Simulation summary

CILaN2 [#11], compare: mixture by PBEsol → volume in PBEsol 19.28 Å³ per atom, formation energy in PBEsol -0.994 eV per atom